Simulation summary

- 2H-tungsten diselenide, nearest-neighbor Re_{W}–V_{Se} pair, 2H polytype, at the measured lattice, charge +1, atom: Re with 5 Se at 2.47 to 2.51 Å and 2 W at 3.07 Å, part of the defect: r²SCAN ground-state Bader charge of Re 0.41 e
- single Re atom on freestanding 1T-SnS2 monolayer with one S vacancy in the top S layer, where it lands from above: r²SCAN+rVV10 electrons lost by Re according to Bader charge analysis 0.49 e, Hirshfeld-partitioned spin magnetization on Re 2.25 μB, net spin magnetization 3 μB, distance of closest approach between Re and S atoms 2.32 Å, distance of closest approach between Re and Sn atoms 2.61 Å